Crystal; System; Functional; Result
gaseous SeOF3⁻; singlet, anion of: trifluorooxoselenium; ωB97X-D3(BJ); "Se-O internuclear distance 1.595 Å; shortest centre–ligand Se–F bond distance 1.767 Å; longest Se(center)–F(ligand) distance 1.901 Å; smallest F–Se–F valence angle 85 deg; largest fluorine–selenium–fluorine bond angle 167 deg; smallest ∠(F–Se–O) 96 deg"
gaseous SeOF4⁻; doublet, anion of: tetrafluorooxoselenium; ωB97X-D3(BJ); "Se-O internuclear distance 1.587 Å; distance from central Se to ligand F 1.840 Å; smallest F–Se–F valence angle 88 deg; largest fluorine–selenium–fluorine bond angle 159 deg; θ(F–Se–O) 101 deg"
gaseous Se(OEt)⁺; triplet, cation of: ethoxoselenium; ωB97X-D3(BJ); Se-O internuclear distance 1.667 Å
gaseous SeO⁻; doublet, anion of: selenium monoxide; ωB97X-D3(BJ); Se-O internuclear distance 1.714 Å
gaseous SeO2Cl⁻; singlet, anion of: chlorodioxoselenium; ωB97X-D3(BJ); "distance from central Se to ligand O 1.619 Å; Se-Cl internuclear distance 2.431 Å; θ(Cl–Se–O) 102 deg; O–Se–O angle 111 deg"
gaseous SeO2F2; name: difluorodioxoselenium; ωB97X-D3(BJ); "distance from central Se to ligand O 1.571 Å; distance from central Se to ligand F 1.691 Å; F–Se–F angle 94 deg; θ(F–Se–O) 108 deg; O–Se–O angle 126 deg"